Simulation summary

Crystal & Space group & Case & Functional & Remark & E_surf [J/m²] \\
\hline
PbSnSe₂ (100) surface & P4/nmm, #129 & 8.7 Å thick layer & PET-OMat-S (machine-learned potential) & - & 0.19 \\
HfNbCN (112̄0) surface & R3m, #160 & 6.3 Å thick layer & LDA & - & 3.42 \\
osbornite (titanium nitride) & - & (001) surface plane, 18.9 Å thick layer & PBE & doubtful: it includes the strain energy of another functional's geometry & 1.15 \\
orthorhombic lithium magnesium nitride (001) surface & - & 5.0 Å thick layer & MACE-MPA-0 (machine-learned potential) & - & 1.68 \\